Calculations on the reaction RuCpEt(CO)2 → Ru(C5H5)Et(CO)* + CO* (RuCpEt(CO)2 = dicarbonyl(cyclopentadienyl)(ethyl)ruthenium) at a full inhibitor layer of aniline (bound by aniline → C6H6N* + ½ H2; 4.5 per nm²) on clean TiN(100) (surface cell area 1.78 nm², p = 10 Pa) with transition-state theory on r2SCAN+rVV10 (remark: not checked against measurements; from a constrained structure, not a true saddle; with estimated vibrations) yield a Arrhenius activation energy of the reaction from the adsorbed state (250 °C) of 3.55 eV, a log10 of the prefactor of the reaction from the adsorbed state in s⁻¹ (250 °C) of 12.0, a log10 of the rate constant of the reaction from the adsorbed state in s⁻¹ (250 °C) of -22.2 and a log10 of the reaction probability per collision (250 °C) of -36.4.

With rev-vdW-DF2//r2SCAN+rVV10, we obtain for the reaction Ru(tmm)(CO)3 → C7H5O3Ru* + H* (by C-H scission; Ru(tmm)(CO)3 = tricarbonyl(trimethylenemethane)ruthenium) at a full inhibitor layer of butanethiol (bound by BuSH → C4H9S* + ½ H2; 6.1 per nm²), less one molecule per cell, on W (110), bare (slab cell with a surface area of 1.48 nm²) (remark: not checked against measurements; the reference layer relaxed to a lower form) a transition-state energy (relative to the separated reactants) of 1.52 eV, an activation barrier (from the adsorbed state) of 1.99 eV, a shift of the transition-state energy by the inhibitor (inhibited less uninhibited surface, each at its best site) of 6.52 eV and a reaction energy (from the separated reactants to the adsorbed products) of 0.42 eV.

Calculations on the reaction aniline → NHPh* + H* (by N-H scission, on the surface's metal atoms) on bare c-TaN(100) (distorted) (slab cell with a surface area of 1.54 nm²) with rev-vdW-DF2//r2SCAN+rVV10 (remark: r2SCAN+rVV10 missed its lab check on barriers; a structure isn't fully relaxed; its electronic state is in doubt; the ideal slab's distortion is peculiar to this cell) yield an activation barrier (from the adsorbed state) of 1.48 eV and a transition-state energy (relative to the separated reactants) of -0.64 eV.

Calculations on the reaction Ru(tmm)(CO)3 → Ru(tmm)(CO)2* + CO* (Ru(tmm)(CO)3 = tricarbonyl(trimethylenemethane)ruthenium) at a full inhibitor layer of butyltrihydroxysilane (bound by Si(nBu)(OH)3 → SiC4H11O3* + ½ H2; 5.1 per nm²) on Ru (0001), bare (surface cell area 1.57 nm², p = 10 Pa) with transition-state theory on rev-vdW-DF2//r2SCAN+rVV10 (remark: not checked against measurements; a structure isn't fully relaxed; from a constrained structure, not a true saddle; the inhibitors move aside, over an unknown barrier; with estimated vibrations) yield a log10 of the rate constant of the reaction from the adsorbed state in s⁻¹ (250 °C) of -43.9.

With rev-vdW-DF2//r2SCAN+rVV10, we obtain for Hf(NO3)4 adsorbed on a full inhibitor layer of acetic acid (bound by AcOH + OH* → C2H3O2* + H2O; 6.7 per nm²) on amorphous HfO2 with 6.7 OH per 100 Å² of surface (slab cell with a surface area of 1.19 nm²) (remark: not checked against measurements; one patch of a glass that a learned potential made) a molecular adsorption energy (negative if bound) of -1.51 eV.

With transition-state theory on HSE06-D3(BJ)//r2SCAN+rVV10, we obtain for the reaction O-H* + NiCp2 → O-Ni(C5H5)* + CpH (NiCp2 = bis(cyclopentadienyl)nickel) on amorphous SiO2 with 4.1 OH per 100 Å² of surface (surface cell area 1.45 nm², p = 10 Pa) (remark: r2SCAN+rVV10 missed its lab check on sticking probabilities; one patch of a glass that a learned potential made; the reference surface relaxed to a lower form; the slab has a lower form) a log10 of the reverse rate constant in s⁻¹ (250 °C) of 8.3 and a log10 of the reaction probability per collision (250 °C) of -5.1.